[PET-OMAD-S (machine-learned potential)] HfTa3B8 (space group P6/mmm): c44 = 230.4 GPa, highest Γ-point phonon frequency of the simulation cell = 788.6 1/cm, enthalpy of mixing ΔH_mix from the P6/mmm end members HfB2 and TaB2 = -12.20 meV atom⁻¹, νH = 0.206, speed of sound (longitudinal, polycrystalline) = 6.520 km s⁻¹, transverse elastic wave velocity in the polycrystal = 3.967 km s⁻¹
[PET-MAD-S 1.6+D3(BJ) (machine-learned potential)] Na2LiF3 (space group Immm): formation energy = -3.0 eV per atom